Computed values

| compound | symmetry | case | method | remark | result |
|---|---|---|---|---|---|
| zinc-blende InP | F-43m | In<sub>P</sub>, charge -1, spin 1/2, about Cs symmetry, nucleus: In with 3 P at 2.56 to 2.61 Å and 1 In at 2.65 Å, 2.65 Å from the atom with the most spin, mean of 2 alike | PBEsol on HSE06 geometries | - | net spin on the atom (in its Voronoi cell) 0.038 electrons |
| amorphous InGaO_x (In/Ga = 1/2) | - | O atom (bonded to 3 Ga at 1.85 to 2.02 Å), quenched sample no. 7, free of defects | r2SCAN meta-GGA | such values missed their lab check; a learned potential made the glass | quadrupole coupling C_Q of ¹⁷O 6.20 MHz; field-gradient asymmetry η 0.10 |
| pristine InAs(110) surface | - | reaction N2H4 → NHNH2* + H* (dissociative adsorption), cell cross-section 1.57 nm² parallel to the surface | RPBE//r2SCAN+rVV10 | r2SCAN+rVV10 missed its lab check on barriers | activation barrier (from the adsorbed state) 2.04 eV; transition-state energy (relative to the separated reactants) 1.44 eV; reverse barrier 0.32 eV |
| ordered Hf<sub>0.5</sub>Zr<sub>0.5</sub>O<sub>2</sub> | Pc | N<sub>O</sub>-Sc<sub>Hf</sub> complex, polar orthorhombic phase, Hf and Zr in alternate (001) planes, charge +3, spin 1/2, on the O site with 2 Hf and 1 Zr at a mean 2.11 Å, about C1 symmetry, nucleus: O with 1 N at 1.35 Å, 1 Sc at 2.25 Å and 2 Zr at 2.31 to 2.45 Å, 1.35 Å from the atom with the most spin | HSE06 hybrid DFT | - | net p spin on the atom (in its PAW sphere) 0.109 electrons |
| amorphous Ga2O3 | - | O atom (bonded to 3 Ga; 3.05 Å from the defect) at an O vacancy (charge +2; the missing O was bonded to 3 Ga; nearest metals Ga at 2.4 Å, Ga at 2.5 Å, Ga at 2.7 Å, Ga at 3.1 Å and Ga at 3.7 Å) | r2SCAN meta-GGA | not checked against measurements; a learned potential made the glass; includes a lasting rearrangement of the glass; without the cell's charged background, about 0.2 eV higher per unit of positive charge; with the core hole its sign may differ | initial-state O 1s binding-energy shift (relative to its element's mean in the defect-free film) 0.12 eV; initial-state O 1s binding-energy shift (relative to the same atom without the defect) 0.17 eV |
| amorphous InZnO_x (In/Zn = 5/1) | - | O atom (neighbours Zn at 1.88 Å (which has 4 O), In at 2.02 Å (5 O), In at 2.08 Å (6 O); 3.49 Å from the defect) at an O vacancy (charge +2; the missing O was bonded to 4 In; nearest metals In at 2.3 Å, In at 2.7 Å, In at 2.7 Å, In at 2.9 Å and In at 3.5 Å), spectral broadening 1 eV, measured ZnO peak used as the energy calibration standard | r2SCAN with half a core hole | such values missed their lab check; a learned potential made the glass; includes a lasting rearrangement of the glass | peak energy of the O K-edge absorption (5th of 5 peaks) 546.4 eV |
| hydroxylated monoclinic HfO2(001), with 7.6 bridging OH per nm², then modified (added HF: 0.9 per nm²) | - | recoil ejection of HfF from the surface, 18.02 eV recoil of HfF as a whole along the outward surface normal, 6 Hf-O bonds to the surface, Hf 1.90 Å below the highest atom, 1.06 nm² cell, 0 K, single trajectory, departing fragment = kicked atoms plus any ligands still attached, minus any atoms that broke away | r2SCAN molecular dynamics | may be off, as the trajectory didn't conserve energy well | magnetic moment within the departing fragment's atomic spheres (at 276.21 fs) 0.00 μB |
| S_N defect near the interface of SiO<sub>2</sub> with the polar faces of GaN | - | depth 3.9 Å in the GaN, Ga-polar (0001) face against SiO<sub>2</sub>, interface 1 | HSE06 hybrid DFT | one site in one model; one charge is only metastable; this method missed its lab check | transition level above valence band of GaN (+1/-1) 3.39 eV |